crystal  space group  system  functional  electronic density of states near the Fermi level (within about 0.4 eV) [states/eV per atom]  degree of spin polarisation around E_F [%]  maximum atom-resolved spin moment [μ_B]  E(ε) − E(0) [meV/atom]  σ (uniaxial, tension positive) [GPa]
titanium vanadium oxide TiVO₄  Pc  [001] axis strained by +1.5%, remaining dimensions unchanged  DFT (PBE)  0.341  90.55  0.757  2.151  4.624